DFT results

Task: estimate the SevenNet-0 (machine-learned potential) result for Nb2CGe MAX phase (remark: without LO-TO splitting).
Answer: ω_max(Γ) 520 cm^-1

Task: estimate the GW (G₀W₀@PBE) result for the indium iodide InI (Cmcm, no. 63).
Answer: theoretical band gap 1.52 eV

Q: What does r2SCAN+rVV10 give for Cd3SeTe2 (Imm2, no. 44) (under biaxial strain of +1.5% in the (010) plane)?
A: The hole conductivity effective mass (directional harmonic mean) is 0.216 m_e, the strain energy per atom is 2.827 meV atom⁻¹ and the average of the two in-plane principal stresses (tension taken as positive) is 1.046 GPa.

Q: What does DFT-PBEsol give for an isolated sheet of SnSeTe (lattice parameters set to MoSeTe values)?
A: The DOS within ~0.2 eV of E_F is 0.518 states/eV per atom.

Task: estimate the HSE06@PBE result for Na4SrS2F2 (P4/mmm).
Answer: theoretical band gap 2.69 eV

Task: estimate the PBE+D3(BJ) result for ordered In0.5Ga0.5S0.5Se0.5 (P-6m2, no. 187).
Answer: frequency of the lowest Γ-point optical mode (negative values denote imaginary frequencies) 15.67 cm^-1

Q: What does DFT-PBEsol give for TaNb4N5 (Cm)?
A: The V/N is 10.6 Å3/atom.

Task: estimate the DFT-PBEsol result for ordered Sn0.25Ge0.25Si0.5O2 (Cmm2, no. 35) (under biaxial strain of -1.6% in the (100) plane).
Answer: V/N 9.0 Å3/atom